Calculated properties

Calculations on double perovskite tricalcium tungstate (biaxial ε∥ = -1.2%, (100) plane) with PET-OMat-S (machine-learned potential) yield a lowest zone-center optical phonon frequency (negative if imaginary) of 80.47 cm-1.
Calculations on cubic TaPt3 (space group Pm-3m, no. 221) with LDA yield a lowest zone-center optical phonon frequency (negative if imaginary) of 106.4 cm-1.
Calculations on trigonal MoReS3Se (space group P3m1, no. 156) with rVV10 yield a lowest zone-center optical phonon frequency (negative if imaginary) of 25.36 cm-1.
Calculations on trigonal Hf5S2Se6Te2 (space group P3m1, no. 156) with r2SCAN+rVV10 yield a lowest zone-center optical phonon frequency (negative if imaginary) of 11.94 cm-1.
With PET-MAD-S 1.6 (machine-learned potential), we obtain for Cd5ZnSSe5 (space group R3) a lowest zone-center optical phonon frequency (negative if imaginary) of 36.88 cm-1.
With PBEsol, we obtain for In4P3Sb (space group R3m) a lowest zone-center optical phonon frequency (negative if imaginary) of 30.87 cm-1.
Calculations on monoclinic ScInAl2N4 (space group C2/m, no. 12) (at 4 GPa) with r2SCAN yield a lowest zone-center optical phonon frequency (negative if imaginary) of 173.2 cm-1, an orientation-averaged phonon thermal conductivity at 300 K of 15.14 W/m·K and an isotropic average of the lattice thermal conductivity tensor at 300 K in the absence of isotopic disorder of 15.15 W/m·K.
With HSE06, we obtain for IrPt2Ag (space group Pmmm) (on the lattice of IrPt2Cu) a lowest zone-center optical phonon frequency (negative if imaginary) of 111.1 cm-1.
With PBEsol, we obtain for MgCu2VTe4 (space group I-42m) a lowest zone-center optical phonon frequency (negative if imaginary) of 43.02 cm-1.
Calculations on Ga3Al3N2Sb4 (space group P3m1) with PBEsol yield a lowest zone-center optical phonon frequency (negative if imaginary) of 27.57 cm-1.
With SevenNet-0 (machine-learned potential), we obtain for monoclinic Cd4Hg2S3TeSe2 (space group Cm, no. 8) (biaxial ε∥ = -1.2%, (001) plane) a lowest zone-center optical phonon frequency (negative if imaginary) of 23.30 cm-1.
With PBEsol, we obtain for trigonal CMo2 (space group P-3m1, no. 164) (+1.5% (10-10) biaxial strain, out-of-plane dimension fixed) a lowest zone-center optical phonon frequency (negative if imaginary) of 189.8 cm-1.
Calculations on tetragonal Ba2Zn2AsSbF2 (space group P4mm, no. 99) (under uniaxial strain of -0.5% in the [100] direction) with r2SCAN (remark: doubtful: the k-mesh, or the interpolation on it, may be too coarse) yield a lowest zone-center optical phonon frequency (negative if imaginary) of -52.77 cm-1.
With PBEsol, we obtain for CuPt2Si (space group C2/m) a lowest zone-center optical phonon frequency (negative if imaginary) of 18.10 cm-1, an electron-phonon coupling strength λ of 0.347 and an electronic mean free path at T = 300 K of 9.578 nm.
Calculations on tetragonal Ba2Y2LiAg3 (space group I4mm, no. 107) (under uniaxial strain of -1.5% in the [001] direction) with PBEsol yield a lowest zone-center optical phonon frequency (negative if imaginary) of 45.42 cm-1.
With HSE06, we obtain for Y2LuCrO (space group P4/mmm) (at 15 GPa) a lowest zone-center optical phonon frequency (negative if imaginary) of 109.6 cm-1.